Simulation summary

Within DFT-PBEsol, cubic IrSbTe (P213, No. 198) (+2% biaxial strain parallel to (111)) (remark: doubtful: two programs disagree under PBEsol) is found to have an average electron effective mass of 0.69 mₑ.
tetragonal cadmium zirconium nitride CdZrN2 (I41/amd, No. 141) was studied in WC, where its average electron effective mass equals 0.22 mₑ.
trigonal magnesium zinc sulfide MgZnS2 (P3m1, No. 156) was studied in rMS-RPBEl, where its average electron effective mass equals 0.22 mₑ.
Experimentally, SiO2 (amorphous) has an electron mass of 0.5 m_e (film, tunnelling effective mass, thermally grown thin oxide, Fowler-Nordheim tunnelling). SiO2 (P21/c) was studied in DFT-PBEsol (remark: doubtful: it relaxed to a cell whose proportions differ from the given one's by over 8%), where its average electron effective mass equals 0.48 mₑ.
Within DFT-PBEsol, monoclinic FeSbSe (P21/c, No. 14) (-2.4% biaxial strain parallel to (001)) (remark: doubtful) is found to have an average electron effective mass of 0.76 mₑ.
Within DFT-r2SCAN, Sc3InAlN5 (R3m) (at 2 GPa) is found to have an average electron effective mass of 0.49 mₑ.
Within HLE17, tetragonal NaAgTlPO4 (I-4, No. 82) is found to have an average electron effective mass of 0.75 mₑ.
orthorhombic indium aluminum phosphide InAl3P4 (Amm2, No. 38) was studied in DFT-HSE06, where its average electron effective mass equals 0.32 mₑ.
Within DFT-PBEsol, Mg5OSe4 (Immm) is found to have an average electron effective mass of 0.17 mₑ.
Within r2SCAN+rVV10, LiNbO3-type magnesium titanate (remark: doubtful) is found to have an average electron effective mass of 1.89 mₑ.
orthorhombic tantalum selenide Ta2Se5 (Pmmn, No. 59) (-3% biaxial strain parallel to (001)) was studied in r2SCAN+D3(BJ), where its average electron effective mass equals 0.31 mₑ.
montroydite (HgO) (Pnma) was studied in GLLB-SC, where its average electron effective mass equals 1.64 mₑ.
Rb2NbO3F (I4mm) was studied in DFT-PBEsol (remark: doubtful), where its average electron effective mass equals 0.42 mₑ.
trigonal indium gallium aluminum nitride In6GaAlN8 (P3m1, No. 156) was studied in DFT-PBEsol, where its average electron effective mass equals 0.05 mₑ.
monoclinic C7H7NO2S4 (P21/c, No. 14) (at a pressure of 1 GPa) was studied in r2SCAN+D4 (remark: doubtful), where its average electron effective mass equals 3.52 mₑ.
monoclinic C2H12B2N2 (P21/c, No. 14) was studied in SCAN (remark: doubtful), where its average electron effective mass equals 1.25 mₑ.
orthorhombic sodium zinc aluminum selenide NaZn2AlSe4 (Aem2, No. 39) was studied in N12, where its average electron effective mass equals 0.17 mₑ.
orthorhombic Ba2ScBiPb2O9 (Cmmm, No. 65) was studied in DFT-r2SCAN, where its average electron effective mass equals 0.44 mₑ.
monoclinic Si4H8N2S2 (C2/c, No. 15) (-2% biaxial strain parallel to (100)) was studied in rVV10, where its average electron effective mass equals 1.29 mₑ.
delafossite CuInO2 (R-3m) was studied in DFT-PBEsol, where its average electron effective mass equals 0.50 mₑ.
Measurements on Kr (solid, Fm-3m) at ambient pressure find an electron mass of 0.5 m_e (from Wannier series of methyl iodide impurity, impurity absorption spectra). cubic Kr (krypton) (Fm-3m, No. 225) (at a pressure of 1.5 GPa) was studied in r2SCAN+D3(BJ), where its average electron effective mass equals 0.41 mₑ.
Within DFT (LDA), monoclinic C8H18N2Te4 (C2/m, No. 12) is found to have an average electron effective mass of 1.27 mₑ.
Within SCAN, orthorhombic cesium telluride Cs2Te3 (Cmc21, No. 36) is found to have an average electron effective mass of 0.42 mₑ.
Within DFT (LDA), tetragonal SrAuTeF (P4/nmm, No. 129) is found to have an average electron effective mass of 0.15 mₑ.